DFT results

Crystal; Case; Functional; Remark; Result
reaction Ru(PF3)5(g) + 15/2 H2(g) + 5 NH3(g) → Ru(s) + 5/2 N2(g) + 5 PH3(g) + 15 HF(g); -; RPBE//rev-vdW-DF2; this method missed its lab check, putting depositions too far uphill; free energy of reaction, ΔGr, at 400 °C and a partial pressure of 1 bar for each gas 0.00 eV
reaction 13/2 [Al(N(CH3)2)3]2(g) + 12 Ti(CH3)Cl3(g) → Ti3Al(s) + 12 Al(N(CH3)2)2(CH3)(g) + 9 TiCl4(g) + 15/2 HN(CH3)2(g) + 15/2 CH3NCH2(g); -; r2SCAN+rVV10//rev-vdW-DF2; this method missed its lab check, putting depositions too far uphill; free energy of reaction, ΔGr, at 400 °C and a partial pressure of 1 bar for each gas 4.18 eV
the reaction 2 RuCp2(g) + 3 SiHCl3(g) + 13 H2(g) → Ru2Si3(s) + 10 C2H4(g) + 9 HCl(g); -; RPBE//rev-vdW-DF2; this method missed its lab check, putting depositions too far uphill; free energy of reaction, ΔGr, at 300 °C and a partial pressure of 1 bar for each gas 0.07 eV
reaction 3 AlH3(N(CH3)3)(g) + 1/2 [Cu(Me-amd)]2(g) → CuAl2(s) + AlH2(Me-amd)(g) + 3 N(CH3)3(g) + 7/2 H2(g); Me-amd: N,N'-dimethylacetamidinate; rev-vdW-DF2; this method missed its lab check, putting depositions too far uphill; "free energy of reaction, ΔGr, at 200 °C and a partial pressure of 1 bar for each gas -4.24 eV; free energy of reaction, ΔGr, at 300 °C and a partial pressure of 1 bar for each gas -4.75 eV; free energy of reaction, ΔGr, at 400 °C and a partial pressure of 1 bar for each gas -5.27 eV"